First-principles data

revTPSS gives Al2AsN [Cm] (remark: doubtful: it includes the strain energy of another functional's geometry) an enthalpy of formation of -0.76 eV atom⁻¹.

r²SCAN predicts that fluorite-type silica has an enthalpy of formation of -1.71 eV atom⁻¹. In the lab, SiO2 (alpha, P3121) shows a formation enthalpy of -910.94 kJ/mol (298 K).

LDA gives Zn2PCl [P-6m2] an enthalpy of formation of -0.34 eV atom⁻¹.

PET-OMat-S+D3(BJ) (machine-learned potential) predicts that Y2InN3 [P-3m1] has an enthalpy of formation of -1.27 eV atom⁻¹.

PET-MAD-S 1.6 (machine-learned potential) gives Ge2Ga2S5 [P-3m1] (remark: doubtful: it includes the strain energy of another functional's geometry) an enthalpy of formation of -0.46 eV atom⁻¹.

rev-vdW-DF2 gives HgZnSSe [R3m] an enthalpy of formation of -0.45 eV atom⁻¹.

rev-vdW-DF2 gives PbZnSSe [P3m1] an enthalpy of formation of -0.51 eV atom⁻¹.

PBEsol gives ScVPt2 [Amm2] an enthalpy of formation of -0.72 eV atom⁻¹.

PBEsol gives Ba2OCl2 [Cmmm] an enthalpy of formation of -2.55 eV atom⁻¹.

PBE gives Hf2ZrGeO8 [R3m] an enthalpy of formation of -2.73 eV atom⁻¹.

LDA predicts that In4As3P [P-43m] has an enthalpy of formation of -0.20 eV atom⁻¹.

PET-OMat-S (machine-learned potential) predicts that Si5C4Ge [R3m] (remark: doubtful: it includes the strain energy of another functional's geometry) has an enthalpy of formation of 0.47 eV atom⁻¹.

MACE-MPA-0 (machine-learned potential) predicts that AlScO3 [Pm-3m] has an enthalpy of formation of -3.00 eV atom⁻¹.

revTPSS predicts that Ge7Sn [P3m1] (remark: doubtful: it includes the strain energy of another functional's geometry) has an enthalpy of formation of 0.04 eV atom⁻¹.

PBEsol predicts that In2Al5P2Sb5 [Cm] has an enthalpy of formation of -0.16 eV atom⁻¹.

PBE predicts that Ti3W2VN6 [Amm2] has an enthalpy of formation of -1.04 eV atom⁻¹.